First-principles data

Crystal; Space group; Case; Method; Remark; Result
Ga₂O₃; R3̄c; corundum-type, [21̄1̄0] tensile loading, remaining stresses kept at zero; r²SCAN; past the first instability in r2SCAN; "true axial stress σt under 11.6% tensile strain 25.3 GPa; true axial stress σt under 12.1% tensile strain 25.5 GPa; true axial stress σt under 12.5% tensile strain 25.3 GPa; true axial stress σt under 13.1% tensile strain 24.6 GPa; true axial stress σt under 13.8% tensile strain 22.9 GPa; true axial stress σt under 15% tensile strain 20.2 GPa"
ScN; Fm3̄m; under [110] uniaxial tensile stress; GGA-PBEsol; past the first instability in r2SCAN; "true axial stress σt under 22.5% tensile strain 46.0 GPa; true axial stress σt under 25% tensile strain 47.2 GPa; true axial stress σt under 27.5% tensile strain 47.8 GPa; true axial stress σt under 30% tensile strain 47.9 GPa; true axial stress σt under 32.5% tensile strain 47.7 GPa; true axial stress σt under 35% tensile strain 47.2 GPa"
W; Im-3m; ordered alloy with V on 1 of 16 W sites, neutral W15V cell of symmetry Pm-3m, in tension along [100], other stresses relaxed; RPBE; -; "true axial stress σt under 1% tensile strain 3.92 GPa; true axial stress σt under 2.5% tensile strain 9.28 GPa; true axial stress σt under 5% tensile strain 16.6 GPa; true axial stress σt under 7.5% tensile strain 22.2 GPa; true axial stress σt under 10% tensile strain 25.8 GPa; true axial stress σt under 12.5% tensile strain 27.4 GPa"
AlMo₃; Pm3̄n; Cr₃Si prototype, [100] tensile loading, all other stresses zero; r²SCAN; -; "true axial stress σt under 1% tensile strain 3.79 GPa; true axial stress σt under 2.5% tensile strain 9.05 GPa; true axial stress σt under 5% tensile strain 16.8 GPa; true axial stress σt under 7.5% tensile strain 23.4 GPa; true axial stress σt under 10% tensile strain 28.7 GPa; true axial stress σt under 12.5% tensile strain 32.9 GPa"
RhSi; P213; B20 structure, in tension along [111], other stresses relaxed; RPBE; -; "true axial stress σt under 13.8% tensile strain 16.3 GPa; true axial stress σt under 15% tensile strain 16.7 GPa; true axial stress σt under 17.5% tensile strain 17.3 GPa; true axial stress σt under 20% tensile strain 17.6 GPa; true axial stress σt under 22.5% tensile strain 17.7 GPa; true axial stress σt under 25% tensile strain 17.7 GPa"
CdSe; P6₃mc; wurtzite, uniaxial tension along [101̄0], all other stress components relaxed; GGA-PBEsol; -; "true axial stress σt under 15% tensile strain 6.61 GPa; true axial stress σt under 17.5% tensile strain 7.32 GPa; true axial stress σt under 20% tensile strain 7.60 GPa; true axial stress σt under 21.2% tensile strain 7.38 GPa; true axial stress σt under 22.5% tensile strain 2.69 GPa"
NbN; Fm3̄m; uniaxial strain ⊥ (111), zero transverse strain; RPBE; in r2SCAN the structure is unstable, or nearly so, even before it's strained; "true axial stress σt under 54% tensile strain 75.0 GPa; true axial stress σt under 57% tensile strain 74.1 GPa; true axial stress σt under 60% tensile strain 72.8 GPa"
ZrSi₂; Cmcm; C49, cell axes c < a < b, [001] tensile loading with transverse stresses relaxed to zero; r²SCAN; -; "true axial stress σt under 1% tensile strain 2.51 GPa; true axial stress σt under 2.5% tensile strain 6.13 GPa; true axial stress σt under 5% tensile strain 11.6 GPa; true axial stress σt under 7.5% tensile strain 15.5 GPa"
ZnTe; F-43m; in tension along [110], other stresses relaxed; r²SCAN; -; "true axial stress σt under 15% tensile strain 6.60 GPa; true axial stress σt under 17.5% tensile strain 7.06 GPa; true axial stress σt under 20% tensile strain 7.40 GPa; true axial stress σt under 22.5% tensile strain 7.57 GPa; true axial stress σt under 25% tensile strain 7.68 GPa; true axial stress σt under 27.5% tensile strain 7.70 GPa"
Co; Fm-3m; in tension along [100], other stresses relaxed; RPBE; past the first instability in PBEsol; "true axial stress σt under 30% tensile strain 32.0 GPa; true axial stress σt under 32.5% tensile strain 32.1 GPa; true axial stress σt under 35% tensile strain 32.3 GPa; true axial stress σt under 37.5% tensile strain 32.6 GPa; true axial stress σt under 40% tensile strain 32.6 GPa; true axial stress σt under 42.5% tensile strain 32.5 GPa"
GaS; P63/mmc; β-GaS-type structure, in tension along [0001], other stresses relaxed; rev-vdW-DF2; -; "true axial stress σt under 1% tensile strain 0.32 GPa; true axial stress σt under 2.5% tensile strain 0.71 GPa; true axial stress σt under 5% tensile strain 1.05 GPa; true axial stress σt under 5.6% tensile strain 1.12 GPa; true axial stress σt under 6.2% tensile strain 1.14 GPa; true axial stress σt under 7.5% tensile strain 1.23 GPa"
Ru; Fm3̄m; uniaxial strain ⊥ (111), zero transverse strain; r²SCAN; run without spin, though a magnetic state lies lower at the highest stress; "true axial stress σt under 1.2% tensile strain 7.69 GPa; true axial stress σt under 3% tensile strain 17.9 GPa"
CuI; F4̄3m; under [111] uniaxial tensile stress; RPBE; -; "true axial stress σt under 8.4% tensile strain 3.23 GPa; true axial stress σt under 8.8% tensile strain 1.41 GPa; true axial stress σt under 10% tensile strain 0.15 GPa"
GaSb; F4̄3m; [100] tensile test under a steady hydrostatic tensile preload of 2 GPa, otherwise free to deform, stress and strain zeroed after preloading; r²SCAN; -; "true axial stress σt under 30% tensile strain 12.0 GPa; true axial stress σt under 32.5% tensile strain 11.9 GPa; true axial stress σt under 35% tensile strain 11.4 GPa"
HfN; Fm-3m; in tension along [111], other stresses relaxed; RPBE; -; "true axial stress σt under 15% tensile strain 41.8 GPa; true axial stress σt under 17.5% tensile strain 48.3 GPa"
ScAl₃; Pm3̄m; L1_2, 4 GPa constant pressure, tensile load along [111], other stress components relaxed, stress and strain referenced to the state under pressure; GGA-PBEsol; -; true axial stress σt under 15% tensile strain 18.8 GPa